Calculations on a free-standing Hf0.5Zr0.5O2 slab (parent phase: tetragonal P42/nmc, orientation: (001), cation layers: 6) (indexed on a 3.6 × 3.6 × 5.2 Å cell, Hf and Zr in alternate planes, at +1.5% biaxial strain, bare) with HSE06 on r2SCAN+rVV10 geometries (remark: not checked against measurements; it may have no barrier to the lower form; only metastable; the k-mesh can miss a band edge) yield an EA (bulk band edge, mean of both faces) of 3.02 eV.

Calculations on a free-standing (001) film of 6 cation layers cut from polar orthorhombic (Pca21) ZrO2 (polar axis c, at +1.5% biaxial strain, bare, faces named by its polarization as cut) with one-shot HSE06 on r2SCAN+rVV10 orbitals and geometries (remark: not checked against measurements; the film left that phase as it relaxed, and what it became depends on the search; the k-mesh can miss a band edge) yield a depth of the conduction band minimum below the vacuum level of the positive polar face of 2.85 eV and an electron affinity of the negative polar surface of 2.85 eV.

With one-shot HSE06 on r2SCAN+rVV10 orbitals and geometries, we obtain for a free-standing (110) film of 10 cation layers cut from rock salt (Fm-3m) ZnO (2×2 cell, with 3 HF taken up on each face per 51 Å² cell) (remark: not checked against measurements; sensitive to the arrangement of H; the k-mesh can miss a band edge) an EA (bulk band edge, mean of both faces) of 4.24 eV.

With one-shot HSE06 on r2SCAN+rVV10 orbitals and geometries, we obtain for an unsupported (110) slab of rutile TiO2 (space group P42/mnm) containing 6 cation layers (2×1 cell, bare, doped with 1 Ba for Ti and 1 O vacancy per 38 Å² cell, dopants in the second cation layer) (remark: not checked against measurements; one-shot gaps come out too wide in this compound; the k-mesh can miss a band edge) a dopant-side electron affinity of 4.71 eV, an E_vac − E_CBM at the far surface of 4.41 eV and a theoretical electronic band gap (counting any surface states) of 3.93 eV.

With r2SCAN+rVV10, we obtain for the 8-cation-layer free-standing (100) slab of NaCl-type AlN (Fm-3m) (2×2 cell, with 2 HF taken up on each face per 32 Å² cell) (remark: not checked against measurements; it may have no barrier to the lower form; sensitive to the arrangement of H; only metastable; the k-mesh can miss a band edge) an EA (bulk band edge, mean of both faces) of 2.29 eV.

Calculations on a free-standing (210) film of 3 cation layers cut from antipolar orthorhombic (Pbca) HfO2 (indexed on a 10.0 × 5.2 × 5.0 Å cell, bare) with r2SCAN+rVV10 (remark: not checked against measurements; it may have no barrier to the lower form; only metastable; the k-mesh can miss a band edge) yield an electron affinity (EA) from the bulk conduction band minimum, higher-vacuum-level face of 1.46 eV.

Calculations on an unsupported (110) slab of rutile TiO2 (space group P42/mnm) containing 6 cation layers (2×1 cell, bare, doped with 2 Dy for Ti and 1 O vacancy per 38 Å² cell, dopants in the second cation layer) with one-shot HSE06 on r2SCAN+rVV10 orbitals and geometries (remark: not checked against measurements; one-shot gaps come out too wide in this compound; the k-mesh can miss a band edge; 4f levels left out) yield a dopant-side electron affinity of 4.61 eV, an E_vac − E_CBM at the far surface of 4.35 eV and a theoretical electronic band gap (counting any surface states) of 4.02 eV.

Calculations on an unsupported orthorhombic GeO2(001) film (α-PbO2 type, Pbcn, 10 cation layers) (indexed on a 4.3 × 5.3 × 4.8 Å cell, bare) with one-shot HSE06 on r2SCAN+rVV10 orbitals and geometries (remark: not checked against measurements; the k-mesh can miss a band edge) yield an EA (bulk band edge, mean of both faces) of 5.99 eV.

Calculations on an unsupported orthorhombic SnO2(100) film (α-PbO2 type, Pbcn, 3 cation layers) (indexed on a 4.7 × 5.7 × 5.2 Å cell, bare) with HSE06 on r2SCAN+rVV10 geometries (remark: not checked against measurements; the k-mesh can miss a band edge) yield an EA (bulk band edge, mean of both faces) of 6.63 eV.